We ran PET-OMat-S+D3(BJ) (machine-learned potential) on AgCuAl2Se2Te2 (C2) and found that its formation energy is -0.4 eV per atom.
We ran DFT (PBEsol) on MgCdY6Al4 (P4/mmm) (2 + 2 superlattice) and found that its formation energy is -0.4 eV per atom.
When Cu2CrSbTe4 (R-3m) (superlattice, 1/1 stacking) is calculated with r2SCAN meta-GGA, the formation energy is 0.0 eV per atom.
When CuAgP2N4 (I-4) (superlattice, 1/1 stacking) is calculated with DFT-LDA (remark: doubtful: it includes the strain energy of another functional's geometry), the formation energy is -0.5 eV per atom.
We ran optB88-vdW on CdHgZn4Se2Te4 (C222) (superlattice, 1/1 stacking) (remark: doubtful: it includes the strain energy of another functional's geometry) and found that its formation energy is -0.3 eV per atom.
When Ba2MoWO8 (P2/c) (2 + 2 superlattice) is calculated with DFT (PBEsol), the formation energy is -2.6 eV per atom.
We ran DFT (PBEsol) on Nb2Fe intermetallic (I4/mmm) and found that its formation energy is 0.0 eV per atom.
When Hf4InGa intermetallic (C2/m) is calculated with PET-OMat-S (machine-learned potential), the formation energy is -0.2 eV per atom.